DD-RSH-CAM predicts that a substitutional Ba impurity at the Mg site (BaMg) in MgZnSe2 (space group P-4m2) (alloy with an ordered atomic arrangement) (remark: this charge state isn't settled) has a d_min(Ba–Se), q = +1 of 2.94 angstrom, an off-center displacement of Ba (charge state +1) of 0.82 angstrom, a d_min(Ba–Se), q = 0 of 2.98 angstrom and an off-center displacement of Ba (charge state 0) of 0.03 angstrom.